MgCdSc3Ag (space group No. 139) was studied in AM05, where its electronic density of states near the Fermi level (within about 0.4 eV) equals 1.053 states/eV per atom.
Within N12, calcium fluoride hydride (space group No. 26) is found to have a formation energy referenced to the Pnma phases of CaF2 and CaH2 of 30.48 meV/atom.
CsRbCa2H6 (space group No. 225) was studied in DFT-LDA, where its bulk modulus B0 equals 29 GPa.
a CaPtCuGa2(100) slab (space group No. 119) (6.2 Å film) was studied in HSE, where its electron work function equals 3.7 eV.
a hafnium diantimonide(010) slab (space group No. 58) (11.2 Å film) was studied in r²SCAN (remark: doubtful), where its electronic density of states near the Fermi level (within about 0.2 eV) equals 0.369 states/eV per atom.
Within r²SCAN, the neutral titanium vacancy (V_Ti) (next to 1 C, 2 N and 3 O) in Ti6CN2O3 (space group No. 2) (36-atom cell, from the pure elements) is found to have a defect formation enthalpy ΔHf of 1.6 eV.
Within r²SCAN, a La2NiSn4(110) slab (space group No. 38) (8.0 Å film) is found to have a mean NN distance of 2.787 Å, a vertical distance between the film's topmost and bottommost nuclei of 6.547 Å and a closest atom–atom distance of 2.456 Å.
ordered SnSe0.875S0.125 (space group No. 1) was studied in PET-OMAD-S (machine-learned potential) (remark: doubtful: it includes the strain energy of another functional's geometry), where its formation energy referenced to the Cmc21 phases of SnS and SnSe equals 2.018 meV/atom.
Within GGA-PBEsol, a GaAlNSb(010) slab (space group No. 9) (3.7 Å film) is found to have an ionization energy of 5.2 eV.
The (11-20) surface of CoAgCu2 (space group R3m) (5.2 Å film) was studied in PET-OMat-S (machine-learned potential), where its E_surf equals 1.3 J/m2.
Within r²SCAN, BeB2C2 (space group No. 59) is found to have a unit-cell parameter a of 5.415 Å, a b lattice parameter of 6.134 Å and a unit cell dimension c of 4.683 Å.
Within r²SCAN, a neutral Mg-on-Ni antisite in Mg2Rh5NiB2 (space group P4/mbm) (40-atom cell, from the pure elements) is found to have a defect formation enthalpy ΔHf of -1.1 eV.
aluminium was studied in DFT-LDA, where its electronic density of states near the Fermi level (within about 0.2 eV) equals 0.405 states/eV per atom and its average Fermi velocity equals 14.30 10⁵ m/s.
Ir2Rh2Zn2AlIn (space group No. 111) was studied in DFT-LDA (remark: doubtful: it includes the strain energy of another functional's geometry), where its formation energy referenced to the P-43m phases of IrRhZnAl and IrRhZnIn equals 25.50 meV/atom.
A tin-on-phosphorus substitution (Sn_P) in tavorite-type LiPVO4F (1 in 4) was studied in r2SCAN+D3(BJ)-ATM, where its total magnetization of the cell equals 7 μB and its highest spin magnetic moment among all atomic sites equals 1.616 μB.
Within SevenNet-l3i5 (machine-learned potential), a silicon-on-niobium substitution (Si_Nb) in β-niobium hemicarbide (1 in 18) is found to have a substitutional energy of 1.4 eV.